DFT results

WZ aluminum arsenide was studied in DFT (LDA), where its static dielectric constant equals 11.4. When AlAs (zincblende, F-43m) is measured, the static permittivity is 10.1 (298 K).

hexagonal lithium phosphide (P6₃/mmc) (under biaxial strain of +3% in the (0001) plane) was studied in PBE+D3 (remark: without LO-TO splitting), where its maximum zone-center phonon frequency (no LO-TO splitting) equals 504 cm⁻¹.

CrFeO₃ (R32) was studied in DFT (PBE), where its E_f equals -1.61 eV/atom.

Within TPSS, WMo3S8 (P-6m2) (-1.6% biaxial strain in the (0001) plane) (remark: doubtful: it includes the strain energy of another functional's geometry) is found to have a ΔE vs. the undeformed cell of -4.159 meV atom⁻¹.

Within PET-OMat-S (machine-learned potential), an isolated sheet of MoSSe (ε_biax = +3% in plane) is found to have a frequency of the lowest Γ-point optical mode (negative values denote imaginary frequencies) of 119.1 cm⁻¹.

Within HSEsol, Cu4SnP10 (R3m) is found to have a calculated Eg of 0.82 eV.

Zr₂SrBaO₆ (P4/mmm) (+0.8% uniaxial strain parallel to [100]) was studied in DFT (PBEsol), where its unit-cell edge length c equals 8.301 angstrom, its D_calc equals 5.788 g cm⁻³, its mean nearest-neighbor separation equals 2.244 angstrom, its minimum distance from O to its nearest neighbors equals 2.049 angstrom, its longest O–X distance (X = first-shell neighbor) equals 2.101 angstrom and its mean transverse strain ε_trans equals -0.152 %.

Within PBEsol+SOC, rhodium aluminide (Pm3̄m) (keeping the RhIn lattice) (remark: doubtful) is found to have a ⟨vF⟩ of 3.670 10⁵ m/s.

Within DFT (PBEsol), Rb4PdPtC4 (C2/m) (+1.5% shear strain between [010] and [100]) (remark: doubtful) is found to have an effective mass of electrons of 0.35 m_0.

BiAgO₂ (Pmc2₁) (under biaxial strain of -2% in the (001) plane) was studied in DFT (PBE), where its cell parameter a equals 4.524 angstrom, its lattice parameter b equals 5.845 angstrom, its unit-cell edge length c equals 5.035 angstrom, its D_calc equals 8.701 g cm⁻³, its mean nearest-neighbor separation equals 2.268 angstrom and its minimum distance from Ag to its nearest neighbors equals 2.433 angstrom.

Within DFT (PBE), Ti₂VHfO₈ (Cmm2) (under biaxial strain of +1% in the (100) plane) is found to have a magnetization M of 0.08 μ_B/atom.

Within DFT (PBEsol), an isolated sheet of tin(IV) sulfide (ε_biax = +1% in plane) is found to have a valence band maximum below the vacuum level of 6.82 eV.

Within DFT (r2SCAN), GeCO₄ (F4̄3m) is found to have a D_calc of 2.760 g cm⁻³, a mean nearest-neighbor separation of 1.425 angstrom, a cell parameter a of 7.098 angstrom and a mean distance between the carbon site and the 4 closest atoms of 1.370 angstrom.

SnWSi (Cmcm) was studied in DFT (LDA), where its E_f equals 0.12 eV/atom.

IrNi (Pm3̄m) (under an applied pressure of 1.5 GPa) was studied in DFT (PBE), where its atomic volume equals 12.6 Å^3/atom.

CoAuAl3 (P3m1) (+2% uniaxial strain along [0001]) was studied in DFT (PBE), where its average DOS within approximately ±0.2 eV of the Fermi level equals 0.226 states/eV per atom.

MgZn5O6 (R3) (-3% biaxial strain in the (10-10) plane) was studied in MACE-MPA-0+D3(BJ) (machine-learned potential), where its atomic volume equals 11.8 Å^3/atom.

NbSiC₂ (P6₃mc) was studied in optB88-vdW, where its average DOS within approximately ±0.2 eV of the Fermi level equals 0.424 states/eV per atom.

Within DFT (LDA), Ni₆FeMn (Fm3̄m) (remark: doubtful: it includes the strain energy of another functional's geometry) is found to have an E_f of -0.04 eV/atom.

Within PET-OMat-S+D3(BJ) (machine-learned potential), Sn₃TiS₇Se (P3m1) is found to have an E_f of -0.71 eV/atom.

VS2 (P-3m1) was studied in PBE+D3(BJ), where its atomic volume equals 16.0 Å^3/atom.

Within MACE-MPA-0+D3(BJ) (machine-learned potential), B₃N₂P (Cm) (+2.4% uniaxial strain parallel to [010]) (remark: doubtful: it relaxed to a cell whose proportions differ from the given one's by over 8%) is found to have a ΔE vs. the undeformed cell of 3.498 meV atom⁻¹ and a uniaxial stress (tension positive) of 6.121 GPa.

Within DFT (PBEsol), MoV₂TaCN₃ (P3m1) (under biaxial strain of -2.4% in the (0001) plane) (remark: doubtful: it includes the strain energy of another functional's geometry) is found to have a ΔE vs. the undeformed cell of 8.174 meV atom⁻¹.

WHfO₅ (Cc) was studied in SevenNet-l3i5 (machine-learned potential), where its frequency of the lowest Γ-point optical mode (negative values denote imaginary frequencies) equals 73.29 cm⁻¹.

TiZrBa₂O₆ (P4/mmm) (under an applied pressure of 8 GPa) was studied in DFT (PBEsol), where its calculated lowest direct bandgap equals 2.419 eV.

silicon dioxide (C2) was studied in HSE06@PBE, where its calculated Eg equals 7.54 eV. When SiO2 (amorphous, fused silica) is measured, the band gap is 9.0 eV (298 K).

Within DFT (LDA), Sn₃S₂Se₄ (Cm) is found to have an effective mass of electrons of 0.28 m_0.

A sheet of CdSnS3 (-0.75% biaxial strain in its plane) was studied in DFT (PBEsol), where its average DOS within approximately ±0.2 eV of the Fermi level equals 0.321 states/eV per atom.

ordered Hf₀.₂₅Zr₀.₇₅O₂ (P4̄m2) (+0.8% uniaxial strain parallel to [110]) was studied in DFT (PBEsol), where its effective mass of electrons equals 0.81 m_0.

Within DFT (LDA), AlGa₂ScO₆ (Cm) (under an applied pressure of 10 GPa) is found to have an effective mass of electrons of 0.35 m_0.

Within r2SCAN+rVV10, TaNbRu2Co2 (Imm2) is found to have an average DOS within approximately ±0.2 eV of the Fermi level of 1.304 states/eV per atom.

Within DFT (r2SCAN), Cr₂OTeI₂ (Pmm2) is found to have an average DOS within approximately ±0.2 eV of the Fermi level of 0.456 states/eV per atom, a DOS spin polarization near EF of 84.17 % and a maximum site-projected spin moment of 3.536 μB.